DFT results

C54-Si2Ti(110), 8.2 Å thick film | r²SCAN | average distance from each atom to its closest neighbor: 2.496 angstrom | film thickness (nucleus to nucleus): 7.074 angstrom | minimum atomic pair distance r_min: 2.476 angstrom